* gaseous NCO, name: the neutral radical of the isocyanato ligand: r2SCAN-D4//ωB97X-D3(BJ) (remark: this method's mean absolute error is over its lab check's limit) AEA 3.35 eV
* gaseous SiCl(NCMe), name: (acetonitrile)chlorosilicon: ωB97M-V//ωB97X-D3(BJ) (remark: not checked against measurements) AEA 1.48 eV
* gaseous VCl2I, name: dichloroiodovanadium: ωB97M-V//ωB97X-D3(BJ) (remark: not checked against measurements) AEA 3.28 eV
* gaseous SnCl(PMe3), name: chloro(trimethylphosphine)tin: ωB97M-V//ωB97X-D3(BJ) (remark: not checked against measurements; a ground state's spin is unsure) adiabatic EA (anion relaxes to weakly associated fragments) 0.66 eV